Computed values

transition-state theory on r²SCAN+rVV10 (no better than guessing on published processes) predicts that the initial uptake of tetrakis(ethylmethylamido)hafnium after the inhibitor 3-hexyne (100 Pa; a layer with a one-molecule gap in each cell wherever it stays) on adsorbate-free W(110) against non-crystalline Si$_{3}$N$_{4}$ with 4.3 NH$_{2}$ and 4.3 NH per square nanometre (precursor partial pressure 10 Pa) (remark: this method missed its lab check on sticking probabilities; first steps on ideal surfaces, not a film's selectivity; one patch of a glass that a learned potential made; the slab has a lower form; this approach missed its lab check on selectivity; uptake on W(110) is rough) has a log10(R_W(110)/R_Si$_{3}$N$_{4}$) for uptake at 150 °C of -6.1, a log10(R_W(110)/R_Si$_{3}$N$_{4}$) for uptake at 250 °C of -5.6 and a log10(R_W(110)/R_Si$_{3}$N$_{4}$) for uptake at 350 °C of -5.0.